First-principles data

Task: estimate the vdW-DF-C09 result for PbLa2Nb2O9 (I4/mmm) (remark: doubtful: it includes the strain energy of another functional's geometry).
Answer: E_form -3.1 eV per atom